Computed values

BaAuIn2Sn (Imm2), 197Au Mössbauer spectrum
functional: DFT-r2SCAN
ΔE_Q(Au): 0.51 mm/s
main component V_zz of the EFG tensor at Au: 4.23 ×10²¹ V/m²
asymmetry parameter of the electric field gradient at Au: 0.95